Simulation summary

According to HSE, PdTeO3 (P21/m) (+1% biaxial strain in the (001) plane) has a calculated smallest direct gap of 2.528 eV and a median energy of the optical transitions of 7.117 eV.